{"compound": "amorphous InGaZnO4 with a low mass density of 5.53 g cm⁻³", "system": "Zn atom (bonded to 4 O and 1 H; to 3 O without the defect; 1.74 Å from the defect) at an O vacancy holding two H (charge +2; as one H on metal and a hydroxyl; the missing O was bonded to 1 Ga and 2 Zn; nearest metals Ga at 2.1 Å, Zn at 2.2 Å, Zn at 2.5 Å, Zn at 3.3 Å and Ga at 3.9 Å)", "method": "r2SCAN", "remark": "such values missed their lab check; a learned potential made the glass", "nuclear quadrupole coupling constant C_Q of ⁶⁷Zn [MHz]": 27.5, "η_Q": 0.41}